Calculated properties

Compound; Symmetry; System; measured; Theory; Result
GeP2O6F2; P-3; -; -; HSE06+D3(BJ); calculated minimum vertical band gap 7.480 eV
Sr3CaO12; C2; +5.4% shear strain between [010] and [001]; -; PBEsol; calculated minimum vertical band gap 2.312 eV
orthorhombic Ge4PbSi10Sn; Amm2; -0.75% equibiaxial strain in (010); -; r2SCANh; calculated minimum vertical band gap 0.987 eV
rhombohedral ordered Mg0.8Hg0.2S; R-3m; -; -; HSE06; "calculated minimum vertical band gap 2.260 eV; median photon energy of the optical transitions 7.104 eV"
monoclinic Ag3AuK4S8Zr2; C2; -; -; r²SCAN; calculated minimum vertical band gap 2.046 eV
orthorhombic AlFS; Amm2; -; -; B3PW91; calculated minimum vertical band gap 4.665 eV
rock-salt potassium bromide; -; -3% [111] uniaxial strain; unstrained KBr (rock salt, Fm-3m): band gap 7.4 eV (mostly low-temperature values); HSE06; calculated minimum vertical band gap 5.498 eV
monoclinic Ga3In3S2Te4; Cm; -; -; HSE06+D3(BJ); calculated minimum vertical band gap 1.516 eV